When CH₃CHC* dissociation to CH₂CHC* and H* on Mo/Si-terminated t-MoSi₂(110) is calculated with r²SCAN+rVV10//rev-vdW-DF2 (remark: the same calculation in rev-vdW-DF2 missed its lab check), the activation barrier from the adsorbed reactant is 0.67 eV.
We ran r²SCAN+rVV10//rev-vdW-DF2 on HfI₄* → HfI₃* + I* on Si-terminated HfSi(210) (b < c < a) (remark: the same calculation in rev-vdW-DF2 missed its lab check) and found that its activation barrier from the adsorbed reactant is 0.18 eV and its energy of the transition state relative to the gas-phase reactant is -3.38 eV.
When the elementary step Ir(hfac)(CO)₂* → Ir(CF₃C(O)CC(CF₃)O)(CO)₂* + H* on B-precovered Ir(111) (23.0 B/nm²) (1.61 nm² cell, hfac: hexafluoroacetylacetonate) is calculated with r²SCAN+rVV10//rev-vdW-DF2 (remark: the same calculation in rev-vdW-DF2 missed its lab check on clean surfaces' barriers; the surface itself rearranges; the layer rearranges into a higher form than its reference, and a lower one may exist; the layer has a lower arrangement that the search missed; the search may have missed a lower arrangement of the layer), the activation barrier from the adsorbed reactant is 2.17 eV.
We ran optB88-vdW//rev-vdW-DF2 on the reaction Cu(hfac)(cod)* → Cu(cyclo[CCH2CH2CHCHCH2CH2CH])(hfac)* + H* on Al-terminated θ-CuAl2(001) precovered with 21.9 Cu per nm² (1.83 nm² cell, cod: 1,5-cyclooctadiene, hfac: hexafluoroacetylacetonate) (remark: the same calculation in rev-vdW-DF2 missed its lab check on clean surfaces' barriers; the surface itself rearranges; the layer rearranges into a lower form than its reference; an adsorbed state may be short-lived; it may split as it lands; counts from the reactant's rearranged layer; the layer is metastable) and found that its activation barrier from the adsorbed reactant is 1.02 eV.
When the decomposition of adsorbed cyclo[CH₂CH₂CHCHCH] to adsorbed cyclopentadiene and adsorbed H on Rh(100) is calculated with optB88-vdW//rev-vdW-DF2 (remark: the same calculation in rev-vdW-DF2 missed its lab check), the activation barrier from the adsorbed reactant is 0.32 eV.
When HCOOH* dissociation into COOH* + H* on the Mo(110) surface at an acac coverage of 2.3 nm⁻² (1.75 nm² cell, acac: acetylacetonate) is calculated with rev-vdW-DF2 (remark: this method missed its lab check on clean surfaces' barriers; the layer has a lower arrangement that the search missed; the saddle is mainly another motion than the bond's breaking), the activation barrier from the adsorbed reactant is 0.17 eV and the reverse activation barrier from the separately adsorbed products is 0.67 eV.
When the elementary step AlH₃(N(CH₃)₃)(ads) → AlH₂(N(CH₃)₃)(ads) + H(ads) on Ru(0001) bearing an O precoverage of 9.8 nm⁻² (lateral cell area: 1.02 nm²) is calculated with r²SCAN+rVV10//rev-vdW-DF2 (remark: the same calculation in rev-vdW-DF2 missed its lab check on clean surfaces' barriers; it may split as it lands; the layer rearranges into a higher form than its reference, and a lower one may exist), the activation barrier from the adsorbed reactant is 0.78 eV.
When scission of surface-bound Hf(HBr)(NH)Br into surface-bound Hf(NH)Br and HBr on the Hf/N termination of HfN(100) is calculated with r²SCAN+rVV10//rev-vdW-DF2 (remark: the same calculation in rev-vdW-DF2 missed its lab check; freeing the products takes more than this barrier; a reactant or product has no intact minimum; further bonds break past the saddle), the activation barrier from the adsorbed reactant is 0.19 eV.
When the reaction C2* → 2 C* on Al/Co-terminated CoAl(110) precovered with 6.6 AlCl per nm² (lateral cell area: 0.91 nm²) is calculated with RPBE//rev-vdW-DF2, the activation barrier from the adsorbed reactant is 2.48 eV, the reverse activation barrier from the separately adsorbed products is 2.40 eV and the energy of the transition state less that on the clean surface, both relative to the gas is 1.27 eV.
When the reaction Ta((CH3)3CN)(N(CH3)2)(NH3)* → Ta((CH3)3CN)(N(CH3)2)(NH2)* + H* on N-terminated ε-TaN(10-11) is calculated with optB88-vdW//rev-vdW-DF2 (remark: the same calculation in rev-vdW-DF2 missed its lab check), the activation barrier from the adsorbed reactant is 0.58 eV.
We ran rev-vdW-DF2 on the reaction Al(CH₃)₂* → Al(CH₃)* + CH₃* on Al/Cu-terminated η2-CuAl(001) (axes b < c < a) (remark: this method missed its lab check) and found that its activation barrier from the adsorbed reactant is 0.36 eV.
We ran r²SCAN+rVV10//rev-vdW-DF2 on the reaction Ni(tmeda)Cl2* → NiCl2* + tmeda* on Ni/Si-terminated NiSi(010) (axes b < a < c) (tmeda: tetramethylethylenediamine) (remark: the same calculation in rev-vdW-DF2 missed its lab check; the surface itself rearranges; may be bound too weakly, as this method favours another spin; it probably has a faster way to split; further bonds break past the saddle) and found that its activation barrier from the adsorbed reactant is 1.10 eV and its energy of the transition state relative to the gas-phase reactant is -1.48 eV.
We ran optB88-vdW//rev-vdW-DF2 on H₂(ads) → 2 H(ads) on Al-terminated Al₃Ti(110), Cl precoverage 11.4 nm⁻² (lateral cell area: 1.4 nm²) (remark: the same calculation in rev-vdW-DF2 missed its lab check on clean surfaces' barriers; the surface itself rearranges; an adsorbed state may be short-lived; the layer has a lower arrangement that the search missed; the barrier may be far too high, as the path may not begin at the reactant's lowest pose; may include a further rebuilding of the surface; a lower path may have been missed; DFT didn't follow the whole path) and found that its activation barrier from the adsorbed reactant is 0.87 eV.
When the reaction Co(cyclo[CCHCHCHCH])(CO)2* → Co(CO)2* + cyclo[CCHCHCHCH]* on Co/Si-terminated CoSi2(110) is calculated with rev-vdW-DF2 (remark: this method missed its lab check), the activation barrier from the adsorbed reactant is 0.85 eV.
When the reaction Al(EtCp)Cl2* → Al(EtCp)Cl* + Cl* on Al-terminated NiAl(100) is calculated with optB88-vdW//rev-vdW-DF2 (remark: the same calculation in rev-vdW-DF2 missed its lab check; an adsorbate's ring lies on the surface, and has nearly left its metal), the activation barrier from the adsorbed reactant is 0.27 eV.
When the reaction Al(C2H5)F* → AlF* + C2H5* on Al-terminated D023-ZrAl3(110) is calculated with optB88-vdW//rev-vdW-DF2 (remark: the same calculation in rev-vdW-DF2 missed its lab check; the top lies below the separated reactants or products), the activation barrier from the adsorbed reactant is 0.52 eV.
When the reaction cyclo[C(CH₃)(SiI)CHCHCHCH]* → (MeCp)* + SiI* on Sc/Si-terminated ScSi(010) (axes c < a < b) is calculated with r²SCAN+rVV10//rev-vdW-DF2 (remark: the same calculation in rev-vdW-DF2 missed its lab check; the path may rise further; the barrier may be far too high, as the path may not begin at the reactant's lowest pose; only an estimate, as no saddle converged; further bonds break past the saddle), the activation barrier from the adsorbed reactant is 0.93 eV.
We ran r²SCAN+rVV10//rev-vdW-DF2 on the dissociation step *Zn(C₂H₅)F → *ZnF + *C₂H₅ on the (111) facet of Pt (remark: the same calculation in rev-vdW-DF2 missed its lab check; the saddle is mainly another motion than the bond's breaking) and found that its activation barrier from the adsorbed reactant is 0.21 eV and its energy of the transition state relative to the gas-phase reactant is -1.38 eV.
We ran optB88-vdW//rev-vdW-DF2 on RuCl₃* → RuCl₂* + Cl* on Al/Ru-terminated RuAl(110) (remark: the same calculation in rev-vdW-DF2 missed its lab check) and found that its activation barrier from the adsorbed reactant is 0.10 eV.
When the reaction SiH3Cl* → SiH3* + Cl* on Co/Si-terminated CoSi(100) precovered with 1.9 (Cp) per nm² (1.56 nm² cell) is calculated with rev-vdW-DF2 (remark: this method missed its lab check on clean surfaces' barriers; it may split as it lands; the barrier may be too high, as the path starts above the reactants' lowest state), the activation barrier from the adsorbed reactant is 0.60 eV.
We ran RPBE//rev-vdW-DF2 on H elimination from adsorbed CH₄ to adsorbed CH₃ on Si-terminated NbSi₂(101̄2) already carrying 7.8 CH₃/nm² (lateral cell area: 1.53 nm²) (remark: the surface itself rearranges; may include a further rebuilding of the surface) and found that its activation barrier from the adsorbed reactant is 1.58 eV, its energy of the transition state relative to the gas-phase reactant is 1.67 eV and its energy of the transition state less that on the clean surface, both relative to the gas is 0.23 eV.
We ran optB88-vdW//rev-vdW-DF2 on the dissociation step *CH₃N(CH)NH₂ → *CH₃NCH + *NH₂ on the (110) facet of W (remark: the same calculation in rev-vdW-DF2 missed its lab check) and found that its activation barrier from the adsorbed reactant is 0.20 eV.
When Si₂H₆* → SiH₃SiH₂* + H* on Si-terminated NiSi₂(111) with 15.6 Si/nm² preadsorbed (lateral cell area: 1.15 nm²) is calculated with optB88-vdW//rev-vdW-DF2 (remark: the same calculation in rev-vdW-DF2 missed its lab check on clean surfaces' barriers), the activation barrier from the adsorbed reactant is 0.79 eV and the energy of the transition state relative to the gas-phase reactant is 0.40 eV.